| formula | symmetry | method | result |
|---|---|---|---|
| YZnInSe3 | Cmcm | r²SCAN+rVV10 | Y-site Vzz 3.05 ×10²¹ V/m²; yttrium electric field gradient (EFG) asymmetry parameter 0.06; Zn-site Vzz -3.13 ×10²¹ V/m²; zinc electric field gradient (EFG) asymmetry parameter 0.30; magnitude of the Zn quadrupole coupling constant 9.23 MHz; highest Zn NQR frequency 2.72 MHz |
| Ba5Au4In | P4/mmm | DFT (r2SCAN) | In-site Vzz -11.1 ×10²¹ V/m²; indium electric field gradient (EFG) asymmetry parameter 0.00; magnitude of the In quadrupole coupling constant 207 MHz; highest In NQR frequency 34.5 MHz |
| C4H14Al2N2O10P2 | P21/c | r²SCAN+rVV10 | N-site Vzz -3.51 ×10²¹ V/m²; nitrogen electric field gradient (EFG) asymmetry parameter 0.96; magnitude of the N quadrupole coupling constant 1.73 MHz; highest N NQR frequency 1.71 MHz; Al-site Vzz 1.53 ×10²¹ V/m²; aluminum electric field gradient (EFG) asymmetry parameter 0.37 |
| La2Mg4RhAg | Amm2 | DFT (r2SCAN) | Rh-site Vzz 15.7 ×10²¹ V/m²; rhodium electric field gradient (EFG) asymmetry parameter 0.41; Ag-site Vzz 11.7 ×10²¹ V/m²; silver electric field gradient (EFG) asymmetry parameter 0.27 |
| Ca2RuPdN | P4/mmm | DFT (r2SCAN) | Ca-site Vzz -4.06 ×10²¹ V/m²; calcium electric field gradient (EFG) asymmetry parameter 0.89; magnitude of the Ca quadrupole coupling constant 4.01 MHz; highest Ca NQR frequency 0.787 MHz; Ru-site Vzz -19.0 ×10²¹ V/m²; ruthenium electric field gradient (EFG) asymmetry parameter 0.00 |
| Pd2AsSe3 | C2/m | DFT (r2SCAN) | As-site Vzz -19.3 ×10²¹ V/m²; arsenic electric field gradient (EFG) asymmetry parameter 0.07; magnitude of the As quadrupole coupling constant 145 MHz; highest As NQR frequency 72.8 MHz |
| Na2SnSiO4(CO3) | P21/m | DFT (r2SCAN) | Na-site Vzz 1.04 ×10²¹ V/m²; sodium electric field gradient (EFG) asymmetry parameter 0.90; magnitude of the Na quadrupole coupling constant 2.62 MHz; highest Na NQR frequency 1.48 MHz; Sn-site Vzz -6.32 ×10²¹ V/m²; tin electric field gradient (EFG) asymmetry parameter 0.21 |
| Y2CoPtAl4 | Amm2 | DFT (r2SCAN) | Co-site Vzz -1.67 ×10²¹ V/m²; cobalt electric field gradient (EFG) asymmetry parameter 0.19; magnitude of the Co quadrupole coupling constant 16.9 MHz; highest Co NQR frequency 3.62 MHz |
| NbHPo2 | R3m | r²SCAN+rVV10 | Nb-site Vzz -2.50 ×10²¹ V/m²; niobium electric field gradient (EFG) asymmetry parameter 0.00; magnitude of the Nb quadrupole coupling constant 19.4 MHz; highest Nb NQR frequency 3.23 MHz; H-site Vzz -0.42 ×10²¹ V/m²; hydrogen electric field gradient (EFG) asymmetry parameter 0.00 |
| BaCu2MnCl8 | C2/m | r²SCAN+U+rVV10 | Ba-site Vzz -8.94 ×10²¹ V/m²; barium electric field gradient (EFG) asymmetry parameter 0.85; magnitude of the Ba quadrupole coupling constant 51.0 MHz; highest Ba NQR frequency 28.4 MHz; Cu-site Vzz -13.5 ×10²¹ V/m²; copper electric field gradient (EFG) asymmetry parameter 0.90 |
| AgZnIrF6 | P-31c | DFT (r2SCAN) | F-site Vzz 12.8 ×10²¹ V/m²; fluorine electric field gradient (EFG) asymmetry parameter 0.83 |
| C8H20AuF6N4P | C2/m | r²SCAN+rVV10 | P-site Vzz -0.27 ×10²¹ V/m²; phosphorus electric field gradient (EFG) asymmetry parameter 0.36 |